Computed values

Ru in place of Si at the Σ = 5 (310) symmetric tilt grain boundary (tilt axis [001]) in fluorite CoSi₂ (one solute atom per 0.89 nm²) was studied in RPBE (remark: not checked against measurements; the solute relaxes over 1 Å off that site), where its minimum segregation energy over all sites, relative to a substitutional site in bulk CoSi₂ (negative if bound) equals -1.20 eV.